CrRh2 in P63/mmc, no. 194 was studied in DFT (PBEsol), where its atomic volume equals 12.8 Å³/atom.
Within PET-MAD-S 1.6 (machine-learned potential), Cd3HgTe4 in R3m, no. 160 (external pressure of 1 GPa) is found to have an atomic volume of 34.4 Å³/atom.
Within DFT (r2SCAN), Al2AsSb in P-4m2, no. 115 (uniaxially strained by -1% along [110]) is found to have an atomic volume of 26.0 Å³/atom.
CaRuRhP2 in I-4m2, no. 119 was studied in DFT (PBEsol), where its atomic volume equals 15.4 Å³/atom.
BaAgO2 in P4/mmm, no. 123 was studied in OFR2, where its atomic volume equals 16.3 Å³/atom.
YIn2AlN4 in Pm, no. 6 was studied in DFT (r2SCAN), where its atomic volume equals 14.7 Å³/atom.
Ce2N2Te in P-3m1, no. 164 was studied in PET-OMat-S (machine-learned potential), where its atomic volume equals 20.5 Å³/atom.
Pd5Pt in Cmmm, no. 65 was studied in DFT (PBEsol), where its atomic volume equals 14.6 Å³/atom.